We ran binary-encounter-Bethe (BEB) theory on G0W0 levels//ωB97X-D3(BJ) on gaseous Rh(acac)3 (name: tris(acetylacetonato)rhodium) (remark: not checked against measurements) and found that its maximum total EI cross section is 56.3 Å² and its position of the maximum in the electron ionisation cross-section is 78 eV.
When gaseous dmbd (name: 2,3-dimethyl-1,3-butadiene) is calculated with binary-encounter-Bethe (BEB) theory on G0W0 levels//ωB97X-D3(BJ) (remark: this method missed its lab check), the maximum total EI cross section is 16.2 Å².